amorphous InGaZnO4 with a low mass density of 5.53 g cm⁻³, Ga atom (bonded to 4 O; 3.86 Å from the defect) at an O vacancy (charge 0; the missing O was bonded to 1 In, 1 Ga and 1 Zn; nearest metals Zn at 2.2 Å, In at 2.2 Å, Ga at 2.6 Å, Zn at 3.2 Å and Zn at 3.3 Å); HSE06 on r2SCAN geometries (remark: such values missed their lab check; a learned potential made the glass; it may ionize in a larger cell); ⁷¹Ga quadrupole coupling C_Q (eQV_zz/h): 20.2 MHz